[PBE+D2] (100) InAl₆ surface in C2/m, film thickness 14.2 Å: work function = 3.99 eV
[PW91] Ti3Sn in Cmcm, (001) surface, 7.1 Å film: work function = 3.88 eV
[PBE+D3(BJ)] 1T-TiSe2 in P-3m1, sheet, 3 layers: work function = 5.34 eV
[r²SCAN] (11-20) PtPdNi₂Si₂ surface in P3m1, film thickness 7.7 Å: work function = 4.85 eV
[r²SCAN] (110) rock salt InN surface in Fm-3m, film thickness 8.2 Å: work function = 4.47 eV
[r2SCAN+rVV10] Pt2GeSi, (001) film, about 7 Å thick (on the ordered crystal's own axes), with V for the outermost Ge: work function = 4.70 eV
[LDA] (100) CaPd₂Si₂ surface in I4/mmm, film thickness 4.2 Å: work function = 4.10 eV
[PBE] ordered RuGe₀.₅Si₀.₅, (100) film, approx. thickness 10 Å, Sn instead of the outermost Ge: work function = 4.35 eV
[r²SCAN] (11-20) TiTaSi₂ surface in R-3m, film thickness 7.2 Å: work function = 4.61 eV
[LDA] (100) RuGa₃ surface in P4₂/mnm, film thickness 16.0 Å: work function = 4.44 eV
[PBEsol] (11-20) WCo surface in P-6m2, film thickness 5.4 Å: work function = 4.32 eV
[PBEsol] (11-20) Li₂Mg₄CoAu surface in R-3m, film thickness 4.5 Å: work function = 3.60 eV
[LDA] PdSn4 in Ccce, (001) surface, 13.1 Å film: work function = 4.52 eV
[PBE] (010) Pb₂Si surface in Imm2, film thickness 13.9 Å (remark: doubtful: the cells may differ in a second way, such as a distortion that only some of them made, so their differences needn't come from the stated change): work function = 3.64 eV
[r²SCAN] CoB in Pnma, (100) surface, 10.2 Å film: work function = 4.28 eV
[PBE] (001) B31 NiSi surface, film thickness 14.1 Å: work function = 4.51 eV; vs measured: NiSi (Pnma): work function 4.84 eV (approximate value)
[PBEsol] WRuN in P4/nmm, (100) surface, 4.2 Å film: work function = 4.74 eV
[PBEsol] (11-20) hexagonal MoP surface, film thickness 9.6 Å: work function = 4.61 eV
[r²SCAN] Ni, (0001) film, about 10 Å thick, with Au for the outermost Ni: work function = 4.89 eV
[PBE] (10-10) Ti₂InN₃ surface in P-3m1, film thickness 10.6 Å: work function = 3.65 eV
[PBEsol] PdTa2S2Se4 in Cm, sheet, 2 layers (remark: doubtful): work function = 5.51 eV
[WC] ZrCl, S substituting for Cl in a sheet, 25% S (remark: doubtful): work function = 5.38 eV
[rev-vdW-DF2] Ti₃GaAl₂, (001) film, ~14 Å slab cut parallel to {101} of the tetragonal parent structure, with Sn occupying the outermost Al sites: work function = 4.42 eV
[PBE] Ag2GaSn in P-6m2, (11-20) surface, 4.8 Å film: work function = 4.35 eV
[PBEsol] (110) ordered Ta₀.₅Nb₀.₅C surface in P4/mmm, film thickness 4.4 Å: work function = 3.43 eV
[optB86b-vdW] BiVC₂ in P6₃mc, sheet, 2-layer stack (remark: doubtful): work function = 5.91 eV
[LDA] SbVSe₄ in P2/m, sheet, 2-layer stack (remark: doubtful): work function = 5.56 eV
[LDA] (010) ordered W₀.₅Mo₀.₅Ge₀.₅Si₁.₅ surface in Amm2, film thickness 9.1 Å: work function = 4.56 eV
[PBEsol] (010) Mg₂Cu surface in Fddd, film thickness 4.5 Å: work function = 3.63 eV
[PBE] (100) W₂MoSi₆ surface in C2/m, film thickness 17.6 Å: work function = 4.75 eV
[r²SCAN] (100) ordered W₀.₅Mo₀.₅N surface in Imm2, film thickness 4.3 Å: work function = 4.24 eV
[vdW-DF2] ordered YCI₀.₅Br₀.₅, sheet (remark: doubtful): work function = 4.66 eV